DFT results

Task: estimate the DFT (r2SCAN) result for Mg₄PdCu₃ (#123).
Answer: ΔE_f -0.23 eV atom⁻¹

Q: What does LDA+SOC give for CsInCuSe₂ (#67)?
A: The ΔE_f is -0.42 eV atom⁻¹.

Task: estimate the DFT-LDA result for Na₂ScAsSe₂S₂ (#10) (with the lattice vectors of Na₂ScSbSe₂S₂).
Answer: directionally averaged hole effective mass (harmonic mean) 0.362 m₀

Task: estimate the DFT (r2SCAN) result for In₃AlNAs₃ (#160).
Answer: mean atomic volume 23.7 Å^3/atom

Q: What does rev-vdW-DF2 give for Mo₄S₃SeTe₄ (#156) ((0001) in-plane biaxial strain of +3%)?
A: The a is 3.459 Å, the c-axis length is 26.15 Å, the ρ_calc is 6.552 g/cm³, the average distance from each atom to its closest neighbor is 2.609 Å, the shortest Mo nearest-neighbour distance is 2.475 Å and the distance from Mo to its farthest first-shell neighbor is 2.719 Å.

Task: estimate the DFT-LDA result for ordered Pd₄Te₀.₅Se₀.₅ (#5).
Answer: density of electronic states g(E) within roughly 0.2 eV on either side of the Fermi level 0.713 states/eV per atom

Task: estimate the hybrid DFT (HSE06) result for ScCuO₃ (#167) (with the lattice vectors of GdCuO₃).
Answer: density of electronic states g(E) within roughly 0.2 eV on either side of the Fermi level 0.194 states/eV per atom

Task: estimate the PBEsol+DMFT result for Ru₂NiSn (#123).
Answer: largest lasting magnetic moment of any d shell in the paramagnetic regime 0.149 μ_B, largest unscreened (instantaneous) d-shell local moment 1.492 μ_B and QP mass enhancement 1.387